Calculated properties

Compound  Case  Functional  Remark  Result
clean copper (111) surface  inhibitor layer of benzoic acid (bound by PhCOOH → C7H5O2* + ½ H2), 1.48 nm² supercell, coverage of 0.7 molecules/nm²  r²SCAN+rVV10  -  Φ 4.50 eV
amorphous Al₂O₃ film on a monolayer of WSe₂  O atom (bonded to 2 Al at 1.71 to 1.75 Å with an angle of 133°; 6.0 Å into the amorphous Al2O3 from the interface) in a stack  HSE06 ΔSCF on HSE06+D3(BJ) geometries  atoms' shifts narrowly missed their lab check; one small model of the interface  O 1s CLS vs. mean BE inside a-Al₂O₃ -1.50 eV